compound  symmetry  theory  shear modulus [GPa]  Young's modulus [GPa]
Dy5Ni2Sb  I4/mcm, tetragonal  r²SCAN+rVV10  26  70
Ti4PN2  Cmcm, orthorhombic  DFT-r2SCAN  111  284
Cr2Rh4C  P-3m1, trigonal  DFT-r2SCAN  155  385
Y6CoTe2  Amm2, orthorhombic  DFT-r2SCAN  34  84